DFT results

Formula  System  Method  Remark  Result
bare TiN(100)  reaction Co(iPr-amd)2 → C16H33CoN4* + H* (by C-H scission, with the H going to the surface's N; Co(iPr-amd)2 = bis(N,N'-diisopropylacetamidinato)cobalt), 1.78 nm² cell  rev-vdW-DF2//r2SCAN+rVV10  r2SCAN+rVV10 missed its lab check on barriers; the adsorbed molecule has a nearly broken bond  activation barrier from the adsorbed state 1.12 eV
a-HfO2 with an OH site density of 6.7 sites/nm²  reaction Ge2H6 → Ge2H5* + H* (with the H going to the surface's O), supercell area of 1.19 nm²  ωB97M-V//r2SCAN+rVV10  r2SCAN+rVV10 missed its lab check on barriers; one patch of a glass that a learned potential made; other bonds change too  activation barrier from the adsorbed state 0.84 eV; ΔE‡ relative to the separated reactants 0.16 eV
α-cristobalite SiO2(101) (Si-H coverage 4.9 nm⁻²)  reaction HfCp(NMe2)3 → Hf(C5H5)(NMe2)2* + NMe2* (opening one of the surface's Si-O bonds; HfCp(NMe2)3 = (cyclopentadienyl)tris(dimethylamido)hafnium), supercell area of 1.63 nm²  r2SCAN+rVV10  this method missed its lab check on barriers; a lower path may exist  activation barrier from the adsorbed state 2.72 eV; ΔE‡ relative to the separated reactants 2.08 eV